Calculated properties

| formula | space group | case | theory | remark | result |
|---|---|---|---|---|---|
| chalcopyrite CdSnAs2 | - | As_{Sn} | r2SCAN+rVV10 with HSE06 band edges | - | transition level above valence band (+1/0) 0.27 eV; transition level below conduction band (+1/0) 0.00 eV |
| orthorhombic ZnGaON | Pca21, orthorhombic | Ni_{Zn} | r2SCAN with HSE06 band edges | further charges may be stable | emission width at 300 K (electron capture at charge +1) 0.48 eV |
| cubic perovskite RbHgF3 | - | fluorine vacancy hopping, ion charge: -1, path: the easiest | HSE06 on a learned potential's paths | - | migration barrier 0.17 eV |
| ScVO4 | Cmcm | interstitial Sc | hybrid DFT (HSE06) | - | transition level above valence band (+3/+2) 2.73 eV; transition level below conduction band (+3/+2) 1.90 eV; transition level above valence band (+2/+1) 3.05 eV; transition level below conduction band (+2/+1) 1.57 eV |